First-principles data

Within HSEsol, Pt7Ni [Fm-3m] (-3% uniaxial strain along [111], other dimensions held) is found to have a D(E) averaged from about 0.2 eV below to about 0.2 eV above EF of 0.566 states/eV per atom, a spin polarization near EF of -2.48 % and a largest atomic spin magnetic moment of 1.467 μB.

Within MVS, tetragonal SnGaIr2Fe4 [P-4m2] is found to have a D(E) averaged from about 0.2 eV below to about 0.2 eV above EF of 0.667 states/eV per atom, a spin polarization near EF of -49.57 % and a largest atomic spin magnetic moment of 3.125 μB.

Within PBEsol+D3, trigonal PbAl4 [P-3m1] is found to have a D(E) averaged from about 0.2 eV below to about 0.2 eV above EF of 0.436 states/eV per atom.

Within HSE06, trigonal Ag3Pt6Ru [P3m1] (with the lattice vectors of RuCo6Ag3) is found to have a D(E) averaged from about 0.2 eV below to about 0.2 eV above EF of 0.624 states/eV per atom.

Within r2SCAN, tetragonal CuNb8 [I4/mmm] is found to have a D(E) averaged from about 0.2 eV below to about 0.2 eV above EF of 0.998 states/eV per atom.

Within PBEsol, RbKNaAgF6 [F-43m] (on the lattice of RbKNaCuF6) is found to have a D(E) averaged from about 0.2 eV below to about 0.2 eV above EF of 0.875 states/eV per atom.

hexagonal TiHfAsB [P63mc] was studied in r2SCAN, where its D(E) averaged from about 0.2 eV below to about 0.2 eV above EF equals 0.314 states/eV per atom, its arithmetic mean of the Voigt and Reuss shear moduli equals 94.16 GPa, its Young's modulus (Voigt–Reuss–Hill average) equals 233.7 GPa, its C11 equals 231.4 GPa, its C12 equals 84.53 GPa and its C13 equals 111.5 GPa.

tetragonal Hf2Mn2CSi2 [I4/mmm] was studied in PBEsol+SOC, where its D(E) averaged from about 0.2 eV below to about 0.2 eV above EF equals 0.618 states/eV per atom, its largest atomic spin magnetic moment equals 0.806 μB and its maximum absolute local orbital moment equals 0.013 μB.

Within PBEsol, γ′-Co3Ti (+1.5% axial strain in the [111] direction) (remark: doubtful) is found to have a D(E) averaged from about 0.2 eV below to about 0.2 eV above EF of 1.278 states/eV per atom and a spin polarization near EF of -50.01 %.

Within LDA, tetragonal Ag2TaHf5 [P-4m2] is found to have a D(E) averaged from about 0.2 eV below to about 0.2 eV above EF of 0.969 states/eV per atom.

Within PBEsol, orthorhombic IrWO4 [Cmmm] (biaxially strained by +0.5% in the (100) plane) is found to have a D(E) averaged from about 0.2 eV below to about 0.2 eV above EF of 0.276 states/eV per atom, an energy relative to the unstrained structure of 0.943 meV per atom and a mean in-plane stress (negative in compression) of 3.049 GPa.

Within r2SCAN-L, monoclinic TaSc2C2 [C2/c] is found to have a D(E) averaged from about 0.2 eV below to about 0.2 eV above EF of 0.381 states/eV per atom.

orthorhombic NiCoFeV [Pmmm] was studied in WC (remark: doubtful), where its D(E) averaged from about 0.2 eV below to about 0.2 eV above EF equals 0.578 states/eV per atom, its Fermi-surface average of vF equals 2.959 10⁵ m/s, its spin polarization near EF equals -47.09 % and its largest atomic spin magnetic moment equals 1.701 μB.

Within PBEsol, orthorhombic ordered Hf2In0.5Ga0.5 [Cmmm] (-1.2% axial strain in the [010] direction) is found to have a D(E) averaged from about 0.2 eV below to about 0.2 eV above EF of 0.444 states/eV per atom, an energy relative to the unstrained structure of 0.373 meV per atom and a longitudinal stress in uniaxial tension (+) or compression (−) of -0.518 GPa.

Within HSE06, orthorhombic RhTa5 [Cmmm] is found to have a D(E) averaged from about 0.2 eV below to about 0.2 eV above EF of 0.523 states/eV per atom.

tetragonal BiPd6Sc [P4/mmm] was studied in WC, where its D(E) averaged from about 0.2 eV below to about 0.2 eV above EF equals 0.310 states/eV per atom.

Within AM05, tetragonal Ga2CuRh2MnTi2 [P-4m2] is found to have a D(E) averaged from about 0.2 eV below to about 0.2 eV above EF of 0.355 states/eV per atom.

Within r2SCAN, 1T-niobium disulfide is found to have a D(E) averaged from about 0.2 eV below to about 0.2 eV above EF of 0.604 states/eV per atom and a Fermi-surface average of vF of 4.481 10⁵ m/s.

Within r2SCAN, Ba2IrO6 [Fm-3m] is found to have a D(E) averaged from about 0.2 eV below to about 0.2 eV above EF of 0.642 states/eV per atom.

Within mBEEF, hexagonal Pb5Ba [P6/mmm] is found to have a D(E) averaged from about 0.2 eV below to about 0.2 eV above EF of 0.474 states/eV per atom.

tetragonal CuNa5N2 [I4/mmm] (-0.5% axial strain in the [001] direction) was studied in revTPSS, where its D(E) averaged from about 0.2 eV below to about 0.2 eV above EF equals 0.428 states/eV per atom.

trigonal TiSn2S3Te3 [P3m1] was studied in HSE06 (remark: doubtful), where its D(E) averaged from about 0.2 eV below to about 0.2 eV above EF equals 0.169 states/eV per atom.

Within PBEsol, CoPd2 [Immm] (+2.25% biaxial strain in the (001) plane) is found to have a D(E) averaged from about 0.2 eV below to about 0.2 eV above EF of 0.978 states/eV per atom, a Fermi-surface average of vF of 3.228 10⁵ m/s, a spin polarization near EF of -71.78 %, a largest atomic spin magnetic moment of 2.040 μB, a magnetocrystalline anisotropy K per atom (K > 0 for an easy axis) of 0.068 meV per atom and a volumetric magnetocrystalline anisotropy Kmc (positive for easy axis, negative for easy plane) of 0.796 MJ/m³.

tetragonal Ni3RuV2 [P4/mmm] was studied in LDA, where its D(E) averaged from about 0.2 eV below to about 0.2 eV above EF equals 1.269 states/eV per atom.

Within AM05, hexagonal In5PdY3 [P-62m] (+1.5% strain along the [1-100] axis, no transverse cell relaxation) is found to have a D(E) averaged from about 0.2 eV below to about 0.2 eV above EF of 0.343 states/eV per atom.

Within TM, tetragonal AlCuPt2 [P4/mmm] is found to have a D(E) averaged from about 0.2 eV below to about 0.2 eV above EF of 0.187 states/eV per atom and a Fermi-surface average of vF of 6.090 10⁵ m/s.

Within vdW-DF-cx, orthorhombic Ag2CaGeO4 [I222] is found to have a D(E) averaged from about 0.2 eV below to about 0.2 eV above EF of 0.064 states/eV per atom.

Within r2SCAN, tetragonal Pt2VGe [I4/mmm] (remark: not the ground state) is found to have a D(E) averaged from about 0.2 eV below to about 0.2 eV above EF of 0.574 states/eV per atom, a Fermi-surface average of vF of 4.320 10⁵ m/s, a spin polarization near EF of 7.27 % and a largest atomic spin magnetic moment of 1.441 μB.

Within r2SCAN, B2 GaCo (+2.4% axial strain in the [001] direction) (remark: doubtful: the average over energy may be far from the value at the Fermi level itself, and can even change the other way) is found to have a D(E) averaged from about 0.2 eV below to about 0.2 eV above EF of 0.556 states/eV per atom.

ScRhSnAl4 [P4/mmm] was studied in r2SCAN, where its D(E) averaged from about 0.2 eV below to about 0.2 eV above EF equals 0.295 states/eV per atom, its arithmetic mean of the Voigt and Reuss shear moduli equals 53.21 GPa, its Young's modulus (Voigt–Reuss–Hill average) equals 136.5 GPa, its C11 equals 202.1 GPa, its C12 equals 50.18 GPa and its C13 equals 60.06 GPa.

orthorhombic Ni3Pt2Co2 [Cmmm] was studied in PBEsol, where its D(E) averaged from about 0.2 eV below to about 0.2 eV above EF equals 1.263 states/eV per atom, its spin polarization near EF equals -69.99 % and its largest atomic spin magnetic moment equals 1.789 μB.

Within PBEsol, rhombohedral Cr2MnSiSe6 [R3] (biaxially strained by +1% in the (0001) plane) is found to have a D(E) averaged from about 0.2 eV below to about 0.2 eV above EF of 0.395 states/eV per atom, a spin polarization near EF of 53.34 %, a largest atomic spin magnetic moment of 3.527 μB, an energy relative to the unstrained structure of 1.529 meV per atom and a mean in-plane stress (negative in compression) of 1.258 GPa.